O7 Pb1 Ti3 (space group P21/m) | r²SCAN | electronic permittivity by r2SCAN: 5.94
NaLiSO4 (space group I-4) | r²SCAN | electronic permittivity by r2SCAN: 2.16
Cs1 Lu1 O2 (space group P63/mmc) | r²SCAN | electronic permittivity by r2SCAN: 3.94
Be2 F8 K3 Li1 (space group P-3m1) | r²SCAN | electronic permittivity by r2SCAN: 1.94
Cl3 Ge1 Rb1 (space group R3c) | r²SCAN | electronic permittivity by r2SCAN: 3.89
stannite Cu2ZnGeS4 | r²SCAN | electronic permittivity by r2SCAN: 8.12 [lab value: Cu2ZnGeS4 (phase not stated): electronic permittivity 6.3 (Sellmeier extrapolation to infinite wavelength, spectroscopic ellipsometry)]
delafossite-type CuNbN2 | r²SCAN | electronic permittivity by r2SCAN: 16.53
Hg3S2Cl2 (space group F222) | r²SCAN | electronic permittivity by r2SCAN: 4.42
O4 Rb1 Sc1 Si1 (space group P63) | r²SCAN | electronic permittivity by r2SCAN: 2.63
Na2AgAs (space group Cmcm) | r²SCAN | electronic permittivity by r2SCAN: 9.65
Be1 H1 O5 Sc1 Si1 (space group P21/c) | r²SCAN | electronic permittivity by r2SCAN: 3.09
beta-NaAlO2 | r²SCAN | electronic permittivity by r2SCAN: 2.49
LiBeF3 (space group P21/c) | r²SCAN | electronic permittivity by r2SCAN: 1.92
Cs2 F6 Ti1 (space group Fm-3m) | r²SCAN | electronic permittivity by r2SCAN: 2.08
Ba2SrWO6 (space group Fm-3m) | r²SCAN | electronic permittivity by r2SCAN: 4.10
Ga2 Rb2 S3 Se1 (space group Cm) | r²SCAN | electronic permittivity by r2SCAN: 3.79